Computed values

triclinic C10H14MgN4O8 [P-1], at 3 GPa; HSE06+D3; theoretical smallest direct gap: 4.680 eV
trigonal Ta2VWN4 [P3m1], -1.2% biaxial strain in the (0001) plane; WC; density of states within about 0.2 eV of the Fermi level: 0.244 states/eV per atom
In3AlP3Sb [Pm]; PET-OMAD-S (machine-learned potential); volume: 26 Å³ per atom
hexagonal Ti2PSb [P6_3/mmc]; LDA+SOC; volume: 17 Å³ per atom
orthorhombic In4BP3As2 [Imm2]; revTPSS; median energy of the optical transitions: 3.595 eV
tetragonal Y2MnPt3Si4 [P-4m2]; PBEsol; bulk modulus: 169 GPa
rhombohedral Ni2CuIn4 [R-3m]; PBEsol; bulk modulus: 90 GPa
FeB-type titanium monosilicide; PET-OMAD-S (machine-learned potential); volume: 15 Å³ per atom